Within r²SCAN, hexagonal intermetallic U2Mn (space group No. 191) is found to have a bulk modulus B_0 of 125 GPa.
orthorhombic intermetallic NbNi3 (space group No. 59) was studied in r²SCAN, where its bulk modulus B_0 equals 231 GPa.
monoclinic barium manganese oxide Ba3MnO4 (space group No. 4) was studied in r²SCAN+rVV10, where its bulk modulus B_0 equals 58 GPa.
Within r²SCAN, tetragonal barium magnesium fluoride Ba2MgF6 (space group No. 139) is found to have a bulk modulus B_0 of 68 GPa.